First-principles data

Compound, System, Method, Remark, Final-state term of ΔEB(Zn 2p3/2) relative to the substrate peak [eV]
"hydroxylated wurtzite ZnO(0001), with 5.6 bridging OH per nm²", "surface Zn atom (bonded to H and 3 O; 1.0 Å below the adsorbate-free surface's top heavy atom) beside reacted SiH4 (split into SiH3 (on O) and H (on Zn)), coverage 0.92 per nm²", r²SCAN ΔSCF on r²SCAN+rVV10 geometries, "its lab check passed, but had no case like this; the slab has an unscreened polarization field; other products may be lower", -0.15